O at a vacancy of Ir near Ir on Al's site in IrAl (Pm-3m) was studied in r2SCAN meta-GGA, where its O offset from the closest perfect-lattice Ir site equals 1.19 angstrom.